Calculated properties

We ran r2SCAN on a neutral Si-on-Ge antisite in zinc-blende SiGe (space group F-43m) (32-atom cell, Ge-rich) (remark: doubtful: it includes the strain energy of another functional's geometry) and found that its formation enthalpy is -0.08 eV.
When a neutral Hg vacancy (V_Hg) in HgCdMg₂Te₄ (space group #1) (simulation box of 32 atoms) is calculated with PBEsol, the average displacement of first-nearest-neighbor atoms away from the defect site is -0.295 Å and the maximum host-atom displacement is 0.328 Å.
We ran PBEsol on a (11-20)-oriented AlSrGeH surface (space group #156) (6.4 Å thin film) and found that its film thickness measured between the outermost atomic centers is 6.459 Å and its shortest interatomic distance d_min is 1.669 Å.
We ran revPBE+D3(BJ) on a two-dimensional crystal of Janus SnSSe (1-layer-thick film) (remark: doubtful) and found that its ionisation energy is 5.89 eV.
When a neutral Ga vacancy (V_Ga) (4-fold site) in Al₂Ga₂N₃P (space group #156) (32-atom cell, μ_i = μ_i(pure element)) is calculated with PBEsol, the formation enthalpy is 4.81 eV.
We ran PBEsol on a slab cut parallel to the (001) plane of tantalum monoboride (about 8 Å thick, with molybdenum in place of the outermost tantalum) and found that its near-Fermi-level density of states (DOS, window half-width ≈ 0.2 eV) is 0.540 states/eV per atom.
When a neutral O vacancy (V_O) in cubic silver oxide (48-site supercell, μ_Ag at the Ag-rich limit) is calculated with PET-OMAD-S (machine-learned potential), the formation enthalpy is 0.36 eV.
When a Zn-on-Ca substitution (Zn_Ca) (site 1 of 2) in MoWCa₂O₈ (space group #5) (1/4 substitution) is calculated with PBE, the cell length a is 7.399 Å, the cell length b is 11.59 Å, the lattice parameter c is 5.224 Å, the average distance from the dopant site to its 8 nearest neighbors is 2.485 Å and the relative change in volume per atom is -1.915 %.